Calculated properties

| Formula | Symmetry | Case | Method | Remark | Isotropic ²⁷Al hyperfine coupling a [MHz] | Axial ²⁷Al hyperfine coupling b (A∥ = a + 2b) [MHz] |
|---|---|---|---|---|---|---|
| α-Al2O3 | R-3c | Fe on Al's site, charge -1, spin 2, about C1 symmetry, nucleus: Al with 6 O at 1.82 to 1.99 Å, 3.16 Å from the atom with the most spin | hybrid DFT (HSE06) | the isotropic part lacks core polarization | 1.56 | 0.65 |
| wurtzite AlN | P63mc | vacancy of Al next to a vacancy of N, charge +1, spin 1/2, about C1 symmetry, nucleus: Al with 4 N at 1.87 to 1.89 Å, 1.88 Å from the atom with the most spin | hybrid DFT (HSE06) | the isotropic part lacks core polarization | -25.6 | 1.74 |